Calculated properties

[r²SCAN+rVV10] AsH3 adsorbed on amorphous Al2O3 with 7.2 OH per nm², coverage 0.90 per nm², intact (remark: one small patch, and a learned potential made the glass; the surface is metastable, as it has a lower form): shortest nonbonded distance from adsorbate As to surface H = 2.65 Å, largest change in As-H bond length on adsorption = -0.008 Å